DFT results

Within DFT (PBEsol), a neutral Ti vacancy (V_Ti) (site 2 of 2) in tungsten titanium iridium oxide (WTi2IrO8) (Cmm2) (supercell of 24 atoms) (remark: doubtful: the cell isn't fully relaxed) is found to have a DOS near EF (about ±0.4 eV) of 0.370 states/eV per atom. the Pd-Au compound Pd3Au5 (Cmmm) was studied in OFR2, where its DOS near EF (about ±0.4 eV) equals 0.595 states/eV per atom. Within HSEsol, a neutral Ti vacancy (6-fold site) in Ti10PtSb5 (I422) (32-atom cell) is found to have a DOS near EF (about ±0.4 eV) of 0.588 states/eV per atom. A substitutional P impurity at the As site (P_As) (site 2 of 4) in Mn4As6S3 (R3m) (1 out of 12) was studied in rMS-RPBEl (remark: doubtful: the average over energy may be far from the value at the Fermi level itself, and can even change the other way), where its DOS near EF (about ±0.4 eV) equals 0.179 states/eV per atom. A substitutional Ga impurity at the Si site (Ga_Si) in calcium palladium silicide (Ca2Pd3Si) (R-3m) (1 out of 4) was studied in HSE06 hybrid DFT, where its DOS near EF (about ±0.4 eV) equals 0.229 states/eV per atom. A neutral Al vacancy (V_Al) in Mg-Ag-Al compound MgAg6Al (P4/mmm) (supercell of 32 atoms) was studied in r2SCAN meta-GGA, where its DOS near EF (about ±0.4 eV) equals 0.281 states/eV per atom. Within LAK, yttrium silicide (YSi2) (P6/mmm) is found to have a DOS near EF (about ±0.4 eV) of 0.497 states/eV per atom. IrNi3Ge2 (Pmc21) was studied in BEEF-vdW, where its DOS near EF (about ±0.4 eV) equals 0.411 states/eV per atom.